{"compound": "monoclinic BeTa2Si", "space_group": "P2_1/m", "system": "(100) slab", "method": "r2SCAN meta-GGA", "work function [eV]": 4.8}
{"compound": "HfZrC", "space_group": "C2/m", "system": "(100) surface", "method": "DFT (PBEsol)", "work function [eV]": 4.4}